DFT results

compound & symmetry & case & functional & result \\
\hline
SrLaTiMoO6 & Pc & - & r2SCAN+U with independent particles and r2SCAN+U's gap & variation of the optical absorption onset with polarisation 0.03 eV; high-frequency dielectric constant ε_∞ in the independent-particle approximation 5.73; α at λ = 589 nm 0.09 per μm; theoretical maximum solar cell efficiency for a film 30 nm thick 6.2 % \\
Mg19BeSe20 & P3m1 & gap: G0W0, wavelength: 589, thickness: 500 & r2SCAN with independent particles and G0W0's gap & variation of the optical absorption onset with polarisation 0.96 eV; α at λ = 589 nm 0.00 per μm; theoretical maximum solar cell efficiency for a film 500 nm thick 3.9 %; high-frequency dielectric constant ε_∞ in the independent-particle approximation 5.32 \\
Sn23O44 & P2/m & gap: G0W0, wavelength: 589, thickness: 500 & r2SCAN with independent particles and G0W0's gap & variation of the optical absorption onset with polarisation 0.76 eV; α at λ = 589 nm 0.00 per μm; theoretical maximum solar cell efficiency for a film 500 nm thick 0.5 %; high-frequency dielectric constant ε_∞ in the independent-particle approximation 3.63 \\
Li2MgSiTe4 & I-4 & gap: HSE06, wavelength: 248, thickness: 500 & r2SCAN with independent particles and HSE06's gap & variation of the optical absorption onset with polarisation 0.09 eV; α at λ = 248 nm 79.74 per μm; theoretical maximum solar cell efficiency for a film 500 nm thick 6.0 %; high-frequency dielectric constant ε_∞ in the independent-particle approximation 5.63 \\
Ca2AuO3 & C2/m & - & r2SCAN with independent particles and HSE06's gap & variation of the optical absorption onset with polarisation 1.04 eV; high-frequency dielectric constant ε_∞ in the independent-particle approximation 6.09; theoretical maximum solar cell efficiency for a film 500 nm thick 14.5 %; α at λ = 589 nm 0.00 per μm \\
CaGe5(P2Se6)3 & Pc & gap: HSE06, wavelength: 589, thickness: 500 & r2SCAN+rVV10 with independent particles and HSE06's gap & variation of the optical absorption onset with polarisation 0.08 eV; α at λ = 589 nm 0.00 per μm; theoretical maximum solar cell efficiency for a film 500 nm thick 12.6 %; high-frequency dielectric constant ε_∞ in the independent-particle approximation 8.54 \\
Zn3Ge2Te5 & Cm & - & r2SCAN with independent particles and HSE06's gap & variation of the optical absorption onset with polarisation 0.40 eV; high-frequency dielectric constant ε_∞ in the independent-particle approximation 12.39; theoretical maximum solar cell efficiency for a film 30 nm thick 21.3 %; α at λ = 589 nm 24.24 per μm \\
Ti9Sn4O26 & C2/m & gap: HSE06, wavelength: 589, thickness: 500 & r2SCAN with independent particles and HSE06's gap & variation of the optical absorption onset with polarisation 0.15 eV; α at λ = 589 nm 0.00 per μm; theoretical maximum solar cell efficiency for a film 500 nm thick 0.0 %; high-frequency dielectric constant ε_∞ in the independent-particle approximation 4.63; V-number 22.6 \\
Cu2In2O5 & Pna21 & - & r2SCAN+U with independent particles and r2SCAN+U's gap & variation of the optical absorption onset with polarisation 0.13 eV; high-frequency dielectric constant ε_∞ in the independent-particle approximation 4.92; α at λ = 589 nm 1.02 per μm; theoretical maximum solar cell efficiency for a film 30 nm thick 3.9 % \\
Fe5O6 & P21/c & - & r2SCAN+U with independent particles and r2SCAN+U's gap & variation of the optical absorption onset with polarisation 0.10 eV; high-frequency dielectric constant ε_∞ in the independent-particle approximation 6.36; α at λ = 589 nm 0.86 per μm; theoretical maximum solar cell efficiency for a film 30 nm thick 13.4 % \\
LiMg6Ga2AlTe9 & C222 & - & r2SCAN+rVV10 with independent particles and HSE06's gap & variation of the optical absorption onset with polarisation 0.92 eV; high-frequency dielectric constant ε_∞ in the independent-particle approximation 7.36; theoretical maximum solar cell efficiency for a film 500 nm thick 25.1 %; α at λ = 589 nm 4.01 per μm \\
Nb2V4O9 & P-3c1 & gap: HSE06, wavelength: 589, thickness: 30 & r2SCAN+U with independent particles and HSE06's gap & variation of the optical absorption onset with polarisation 0.08 eV; α at λ = 589 nm 48.02 per μm; theoretical maximum solar cell efficiency for a film 30 nm thick 22.3 %; high-frequency dielectric constant ε_∞ in the independent-particle approximation 9.69 \\